{"formula": "chalcopyrite BeSiN2", "sg": "I-42d", "case": "start: r²SCAN", "xc": "GW (G0W0@r²SCAN)", "calculated electronic band gap [eV]": 5.7}
{"formula": "AgAu(CN)2", "sg": "Immm", "xc": "HSE06 hybrid DFT", "calculated electronic band gap [eV]": 2.5}
{"formula": "UAl4", "sg": "Imma", "xc": "DFT (PBE)", "calculated electronic band gap [eV]": 0.0}
{"formula": "SrHgS2", "sg": "R-3m", "xc": "HSE06 hybrid DFT", "calculated electronic band gap [eV]": 1.9}